When Pd5Sr (P6/mmm, hexagonal) is calculated with r2SCAN (remark: not checked against measurements), the area fraction of open FS sheets is 89 %, the closed hole pockets, proportion of FS area is 9 % and the closed electron pocket share of the Fermi surface area is 2 %.
We ran r2SCAN on RhPb (P6/mmm) (remark: not checked against measurements; the lattice has imaginary phonons at 295 K in one or more functionals) and found that its area fraction of open FS sheets is 89 % and its closed electron pocket share of the Fermi surface area is 11 %.